Calculated properties

formula, symmetry, method, remark, "NH₃ dissociation barrier from the adsorbed state, with energies and relaxed structures from a machine-learned interatomic potential [eV]", transition-state energy for NH₃ dissociation (MLIP energies and geometries) [eV]
Sc₃ZrO(1 0 0) surface, Cm, "PET-MAD, on structures that it relaxed and DFT didn't", "on the Sc3Zr side of (100), next to Sc", 0.30, -0.466